Relaxed structures from a DFT study of Ag on Cd's site next to P on Te's site in CdTe (F-43m)

They can include metastable forms, forms that only their symmetry keeps from distorting, and reference structures, such as a clean host or a free molecule. Many lattices were held, and may come from another functional. Learned potentials proposed many of the starting structures, and made any amorphous part.

A supercell with the defect (1 Ag, 31 Cd, 1 P and 31 Te atoms, charge -1, net moment 1 μB), relaxed in r2SCAN:
64
Lattice="0 0 13.1147 0 13.1149 0 -13.1149 0 0" pbc="T T T"
Cd -6.561 0.014 0.009
Cd -9.818 3.296 0.018
Cd -3.255 3.284 0.019
Cd -6.542 6.586 0.03
Cd -9.858 9.818 0.018
Cd -3.332 9.8 0.036
Cd -0.014 13.106 0.013
Cd -0.07 6.509 0.06
Te -11.474 1.639 1.644
Te -8.203 11.47 1.646
Te -4.929 1.658 1.658
Te -8.15 4.895 1.673
Te -1.743 4.932 1.734
Te -4.885 8.126 1.71
Te -11.498 8.17 1.667
Te -1.65 11.453 1.656
Cd -9.816 0.028 3.29
Cd -3.285 0.018 3.286
Cd -0.04 3.291 3.256
Cd -9.809 6.548 3.287
Cd -6.542 9.806 3.25
Cd -0.07 9.776 3.327
Cd -6.321 3.489 3.402
Ag -3.51 6.388 3.448
Te -8.132 1.703 4.876
Te -1.663 1.666 4.94
Te -11.485 4.917 4.919
P -4.888 4.908 4.928
Te -1.743 8.102 4.904
Te -8.15 8.163 4.941
Te -11.478 11.463 4.913
Te -4.918 11.466 4.924
Cd -6.321 6.434 6.347
Cd -3.429 3.457 6.379
Cd -6.555 0.033 6.539
Cd -0.01 0.02 6.541
Cd -9.801 3.302 6.534
Cd -0.04 6.58 6.545
Cd -9.818 9.818 6.539
Cd -3.256 9.817 6.552
Te -8.132 4.96 8.133
Te -11.456 1.654 8.182
Te -4.893 1.682 8.153
Te -1.664 4.896 8.17
Te -11.474 8.192 8.197
Te -4.929 8.178 8.178
Te -8.191 11.484 8.187
Te -1.63 11.48 8.204
Cd -9.841 0.006 9.83
Cd -3.299 0.023 9.813
Cd -6.555 3.297 9.803
Cd -0.01 3.295 9.816
Cd -9.816 6.546 9.808
Cd -3.285 6.55 9.818
Cd -6.561 9.827 9.822
Cd -0.014 9.822 9.845
Te -8.191 1.649 11.466
Te -1.63 1.632 11.471
Te -11.478 4.923 11.488
Te -4.918 4.912 11.484
Te -8.203 8.19 11.481
Te -1.65 8.18 11.498
Te -11.475 11.469 11.482
Te -4.919 11.475 11.476

A supercell with the defect (1 Ag, 31 Cd, 1 P and 31 Te atoms, charge -1, net moment 1 μB), relaxed in HSE06:
64
Lattice="0 0 13.1147 0 13.1149 0 -13.1149 0 0" pbc="T T T"
Cd -6.561 0.013 0.006
Cd -9.822 3.291 0.012
Cd -3.258 3.282 0.012
Cd -6.55 6.587 0.022
Cd -9.859 9.821 0.015
Cd -3.335 9.79 0.046
Cd -0.015 13.102 0.014
Cd -0.069 6.505 0.063
Te -11.471 1.634 1.641
Te -8.206 11.476 1.641
Te -4.925 1.655 1.652
Te -8.161 4.902 1.663
Te -1.732 4.914 1.727
Te -4.905 8.125 1.711
Te -11.5 8.174 1.661
Te -1.65 11.449 1.655
Cd -6.55 9.814 3.249
Cd -9.816 0.026 3.292
Cd -3.282 0.014 3.283
Cd -0.029 3.285 3.258
Cd -9.816 6.552 3.284
Cd -0.068 9.773 3.331
Cd -6.343 3.474 3.375
Ag -3.467 6.407 3.43
Te -8.132 1.703 4.877
Te -1.658 1.661 4.936
Te -11.482 4.916 4.919
Te -1.731 8.109 4.922
Te -8.161 8.173 4.934
Te -11.479 11.466 4.913
Te -4.92 11.469 4.921
P -4.924 4.883 4.952
Cd -3.403 3.448 6.388
Cd -6.342 6.461 6.362
Cd -6.552 0.034 6.54
Cd -0.008 0.017 6.546
Cd -9.801 3.299 6.537
Cd -9.822 9.824 6.545
Cd -0.028 6.578 6.551
Cd -3.258 9.824 6.554
Te -8.132 4.959 8.133
Te -11.455 1.653 8.183
Te -4.891 1.684 8.152
Te -1.658 4.9 8.175
Te -11.471 8.195 8.201
Te -4.925 8.184 8.181
Te -8.189 11.487 8.186
Te -1.631 11.481 8.206
Cd -9.838 0.005 9.83
Cd -3.298 0.021 9.815
Cd -6.552 3.296 9.802
Cd -0.008 3.289 9.819
Cd -9.816 6.544 9.809
Cd -3.282 6.553 9.822
Cd -6.56 9.831 9.823
Cd -0.015 9.822 9.849
Te -1.631 1.63 11.47
Te -8.189 1.65 11.463
Te -11.479 4.923 11.485
Te -4.919 4.915 11.482
Te -8.206 8.195 11.475
Te -1.65 8.181 11.502
Te -11.476 11.472 11.479
Te -4.917 11.472 11.479

A supercell with the defect (1 Ag, 31 Cd, 1 P and 31 Te atoms, charge -1, net moment 1 μB), relaxed in PBEsol:
64
Lattice="0 0 13.1147 0 13.1149 0 -13.1149 0 0" pbc="T T T"
Cd -6.555 0.015 0.013
Cd -9.816 3.299 0.019
Cd -3.258 3.289 0.023
Cd -6.536 6.584 0.041
Cd -9.852 9.822 0.014
Cd -3.333 9.797 0.039
Cd -0.014 13.112 0.008
Cd -0.064 6.513 0.053
Te -11.475 1.641 1.645
Te -8.195 11.465 1.65
Te -4.931 1.664 1.665
Te -8.148 4.892 1.68
Te -1.743 4.943 1.733
Te -4.864 8.11 1.726
Te -11.496 8.171 1.665
Te -1.649 11.454 1.654
Cd -9.816 0.023 3.283
Cd -3.284 0.019 3.284
Cd -0.046 3.293 3.255
Cd -9.809 6.549 3.287
Cd -6.536 9.795 3.252
Cd -0.064 9.783 3.323
Cd -6.323 3.489 3.426
Ag -3.485 6.389 3.447
Te -8.141 1.696 4.883
Te -1.671 1.673 4.939
Te -11.489 4.918 4.918
P -4.872 4.935 4.901
Te -1.743 8.103 4.893
Te -8.148 8.156 4.943
Te -11.477 11.465 4.916
Te -4.919 11.466 4.923
Cd -6.323 6.41 6.347
Cd -3.454 3.467 6.369
Cd -6.556 0.03 6.541
Cd -0.016 0.023 6.536
Cd -9.809 3.3 6.536
Cd -0.046 6.581 6.543
Cd -9.817 9.817 6.537
Cd -3.258 9.813 6.547
Te -8.141 4.953 8.14
Te -11.463 1.651 8.185
Te -4.898 1.682 8.154
Te -1.671 4.897 8.163
Te -11.475 8.191 8.195
Te -4.93 8.171 8.172
Te -8.191 11.479 8.19
Te -1.635 11.48 8.2
Cd -9.839 0.008 9.828
Cd -3.301 0.023 9.813
Cd -6.556 3.295 9.806
Cd -0.016 3.3 9.813
Cd -9.816 6.553 9.812
Cd -3.284 6.552 9.817
Cd -6.555 9.823 9.821
Cd -0.014 9.828 9.839
Te -8.191 1.646 11.472
Te -1.635 1.636 11.471
Te -11.477 4.92 11.486
Te -4.919 4.913 11.485
Te -8.195 8.186 11.486
Te -1.649 8.182 11.496
Te -11.475 11.469 11.482
Te -4.918 11.472 11.478

A supercell with the defect (1 Ag, 31 Cd, 1 P and 31 Te atoms, charge -1, net moment 1 μB), relaxed in RPBE:
64
Lattice="0 0 13.1147 0 13.1149 0 -13.1149 0 0" pbc="T T T"
Cd -6.563 0.013 0.009
Cd -9.816 3.299 0.017
Cd -3.253 3.283 0.017
Cd -6.541 6.587 0.035
Cd -9.86 9.817 0.019
Cd -3.334 9.803 0.033
Cd -0.014 13.106 0.013
Cd -0.07 6.505 0.062
Te -11.475 1.641 1.643
Te -8.203 11.467 1.647
Te -4.934 1.659 1.657
Te -8.145 4.888 1.678
Te -1.75 4.942 1.738
Te -4.87 8.12 1.716
Te -11.498 8.167 1.669
Te -1.648 11.451 1.655
Cd -6.541 9.801 3.249
Cd -9.818 0.026 3.288
Cd -3.284 0.019 3.283
Cd -0.043 3.292 3.253
Cd -9.804 6.548 3.288
Cd -0.07 9.774 3.331
Cd -6.317 3.485 3.413
Ag -3.511 6.385 3.451
Te -8.135 1.702 4.87
Te -1.666 1.668 4.944
Te -11.489 4.919 4.917
P -4.879 4.913 4.923
Te -1.75 8.098 4.895
Te -8.145 8.158 4.948
Te -11.478 11.462 4.911
Te -4.919 11.466 4.923
Cd -3.435 3.457 6.379
Cd -6.317 6.423 6.351
Cd -6.557 0.035 6.538
Cd -0.007 0.021 6.539
Cd -9.799 3.304 6.532
Cd -0.043 6.583 6.544
Cd -9.816 9.819 6.537
Cd -3.253 9.819 6.553
Te -8.135 4.966 8.134
Te -11.454 1.656 8.18
Te -4.892 1.683 8.153
Te -1.666 4.892 8.168
Te -11.475 8.193 8.195
Te -4.934 8.179 8.177
Te -8.192 11.486 8.186
Te -1.628 11.482 8.204
Cd -9.842 0.007 9.829
Cd -3.3 0.023 9.813
Cd -6.557 3.298 9.801
Cd -0.007 3.297 9.815
Cd -9.818 6.548 9.81
Cd -3.284 6.552 9.816
Cd -6.564 9.827 9.823
Cd -0.014 9.823 9.845
Te -1.628 1.632 11.469
Te -8.192 1.65 11.465
Te -11.478 4.924 11.489
Te -4.919 4.913 11.485
Te -8.203 8.189 11.484
Te -1.648 8.18 11.499
Te -11.475 11.469 11.482
Te -4.92 11.476 11.475
